Simulation summary

According to GGA-PBEsol, PdTeIBr (space group P21/m) (remark: doubtful: it includes the strain energy of another functional's geometry) has an energy of mixing from PdTeI2 and PdTeBr2 in the P21/m structure of 11.77 meV/atom.